First-principles data

DFT (PBEsol) gives Ga3Al3N5P in Pmm2 (-0.5% uniaxial strain along [010]) a V/N of 12.1 Å3/atom.
hybrid DFT (HSE06) gives Al2SSe2 in I4_1md, #109 (-1.2% uniaxial strain along [110]) a V/N of 27.3 Å3/atom.